Q: What does PBE give for ordered Ge0.125Si0.875 (Amm2, orthorhombic)?
A: The computed VBM–CBM gap is 0.49 eV.

Task: estimate the LDA result for ordered NbAs0.25P0.75 (C2, monoclinic) ((001) in-plane biaxial strain of +2.4%).
Answer: D(E) averaged from about 0.2 eV below to about 0.2 eV above EF 0.163 states/eV per atom

Q: What does PBE give for GaIn5N6 (Pmm2, orthorhombic) ((001) in-plane biaxial strain of +1.5%)?
A: The atomic volume is 15.5 Å³ per atom.

Q: What does PET-OMAD-S (machine-learned potential) give for Ge7C (C2/m, monoclinic) (+2.25% biaxial (001) strain at constant perpendicular cell length)?
A: The energy relative to the unstrained structure is 11.17 meV per atom and the mean biaxial stress (tension positive) is 3.862 GPa.